Computed values

* aqueous conversion of [Cd(CH2N5)2(H2O)4] (distorted octahedral, singlet, ligand bound by 2 ring N) to [Cd(CH2N5)2(H2O)2] (tetrahedral, singlet, ligand bound by 2 ring N), balanced by liquid water; ligand, in any protonation state: 5-aminotetrazolate: r2SCAN-D4/SMD//B3LYP-D4 with no outer waters (remark: not checked against measurements) standard Gibbs energy change at 25 °C 24.3 kJ/mol